crystal  space group  functional  remark  highest Γ-point phonon frequency [cm^-1]
NbW2Si6  I4/mmm  DFT (PBEsol)  without LO-TO splitting  427
ScTaO4  P21  MACE-MPA-0 (machine-learned potential)  without LO-TO splitting  792
ordered HfS0.5Se1.5  P21/m  rVV10  without LO-TO splitting  281
Ag2In5Sn  Cm  MACE-MPA-0 (machine-learned potential)  without LO-TO splitting  119
Au2SnSb  R-3m  DFT (PBEsol)  without LO-TO splitting  121
Sn2Ge3Se4Te  Cm  PET-MAD-S 1.6 (machine-learned potential)  without LO-TO splitting  191
LaMnRuP2  I-4m2  DFT (PBEsol)  without LO-TO splitting  415
BaMgAg2In  I-4m2  PET-MAD-S 1.6 (machine-learned potential)  without LO-TO splitting  184
CsRbO  R3m  SevenNet-l3i5 (machine-learned potential)  without LO-TO splitting  233
BaCaZn  I4mm  DFT (PBEsol)  without LO-TO splitting  146
LaYCrN4  P21/m  MACE-MPA-0 (machine-learned potential)  without LO-TO splitting  851
SrY4Rh5  P4/mmm  MACE-MPA-0 (machine-learned potential)  without LO-TO splitting  173
NaLuPo2  R-3m  DFT (PBEsol)  without LO-TO splitting  148
NiAl5  P4/mmm  DFT (PBEsol)  without LO-TO splitting  317
Mo2Ru4CuAl  R-3m  SevenNet-l3i5 (machine-learned potential)  without LO-TO splitting  316
La2Ni  C2/m  DFT (PBEsol)  without LO-TO splitting  167
Sc6FeSe2  P-62m  PET-OMat-S (machine-learned potential)  without LO-TO splitting  252
ScAgTe2O8  Cmmm  DFT (PBEsol)  without LO-TO splitting  674
Cd2HgZn2S5  Cm  Stillinger-Weber (force field)  without LO-TO splitting  450
Y5PtAu4  P4/mmm  DFT (PBEsol)  without LO-TO splitting  187
LaYBi2  R-3m  DFT (LDA)  without LO-TO splitting  161
Mg8Ga  I4/mmm  MACE-MPA-0 (machine-learned potential)  without LO-TO splitting  212
WRh3  Pm-3m  DFT (PBEsol)  without LO-TO splitting  220
Hf2Ni2GaBi  I-42d  PET-OMat-S (machine-learned potential)  without LO-TO splitting  240